single Zn atom on freestanding monolayer h-BN with a tetravacancy (one B and its three nearest neighbours missing) / rev-vdW-DF2 on r2SCAN+rVV10 geometries (remark: not checked against measurements) / barrier to pass through the sheet from where it lands: 2.29 eV
initially clean (010) facet of α-phase MoO₃ with HF adsorbed to a surface density of 0.8 × 10¹⁴ molecules/cm², reaction HF(g) → HF(surface, split or whole), 1.29 nm² surface cell / RPA@PBEsol//r2SCAN+rVV10 (remark: not checked against measurements; the slab may be too thin) / mean reaction energy (from zero up to this coverage): -0.16 eV
a free-standing (001) film of 6 cation layers cut from polar orthorhombic (Pca21) Hf0.5Zr0.5O2, polar axis c, Hf and Zr in alternate planes, with 1 × (O replaced by NH) on each face per 26 Å² cell, faces named by its polarization as cut / r2SCAN+rVV10 (remark: not checked against measurements; the film left that phase as it relaxed, and what it became depends on the search) / mean bond length in cation layer 1 (counted from the polarization's positive face): 2.083 Å / mean bond length in cation layer 2 (counted from the polarization's positive face): 2.121 Å / mean bond length in cation layer 3 (counted from the polarization's positive face): 2.128 Å / mean bond length in cation layer 4 (counted from the polarization's positive face): 2.128 Å / mean bond length in cation layer 5 (counted from the polarization's positive face): 2.123 Å / mean bond length in cation layer 6 (counted from the polarization's positive face): 2.081 Å
beta-Si₃N₄, vacancy on the nitrogen sublattice (V(N)), charge +2, spin 1/2, on the N site with 3 Si at a mean 1.73 Å, about Cs symmetry, nucleus: N with 3 Si at 1.68 to 1.76 Å, 3.79 Å from the atom with the most spin, mean of 2 alike / HSE06 (remark: this charge is never the stable one) / net p spin on the atom (in its PAW sphere): 0.012 electrons
Si DB with N_2O backbonding near the Si₄O₅N₂/Si(001) interface, 4.1 Å into the amorphous Si4O5N2 from interface 1, total charge 0, reaction: Si-H + HF → Si-F + H2 / HSE06 (remark: one path at one site in one model; an end point may not be fully relaxed; the path dips below its end; the products have a lower arrangement; not checked against measurements) / reaction energy (final less initial state): -0.73 eV
In-Ga-Zn oxide (amorphous, 3:2:1 metal atomic ratio), O atom (bonded to 4 In; 3.59 Å from the defect) at interstitial H (charge -1; as a hydroxyl; nearest metals Ga at 2.4 Å, In at 2.8 Å, In at 2.9 Å, In at 3.1 Å and Ga at 3.1 Å) / LAK on r2SCAN geometries (remark: such values missed their lab check; a learned potential made the glass; metals trap two of the electrons, and in HSE06 such forms are almost never as stable as charge +1; includes a lasting rearrangement of the glass) / quadrupole coupling C_Q of ¹⁷O: 4.21 MHz
InGaZnO₄ quenched into the amorphous state at 3 K ps⁻¹, O atom (bonded to 1 In, 1 Ga and 1 Zn; 2.54 Å from the defect) at interstitial H (charge -1; as H on metal; nearest metals Zn at 1.7 Å, In at 1.8 Å, In at 2.8 Å, Ga at 3.3 Å and Zn at 3.5 Å) / LAK on r2SCAN geometries (remark: such values missed their lab check; a learned potential made the glass; usually not the lowest form at this charge) / quadrupole coupling C_Q of ¹⁷O: 5.10 MHz
sodium–phosphorus neutral-atom pair in isolation, lowest-lying state found, measured from the free-atom dissociation limit / scalar-relativistic LDA (remark: not checked against measurements) / interaction energy (2.4 Å apart): -1.580 eV